Compound & Space group & Functional & Result \\
\hline
hcp Au & P6$_{3}$/mmc & PBEsol & near-Fermi-level density of states (DOS, window half-width ≈ 0.2 eV) 0.297 states/eV per atom; average Fermi velocity 12.91 10⁵ m/s \\
Co$_{3}$CuAl$_{4}$ & P3m1 & LDA & near-Fermi-level density of states (DOS, window half-width ≈ 0.2 eV) 0.892 states/eV per atom; spin polarization near E$_{F}$ -35.43 %; largest single-site spin moment (m$_{max}$) 1.327 μB \\
Hf2VC2N & Imm2 & MS-PBEl & near-Fermi-level density of states (DOS, window half-width ≈ 0.2 eV) 0.390 states/eV per atom \\
PbSi$_{3}$ & Pmmn & r2SCAN & near-Fermi-level density of states (DOS, window half-width ≈ 0.2 eV) 0.024 states/eV per atom \\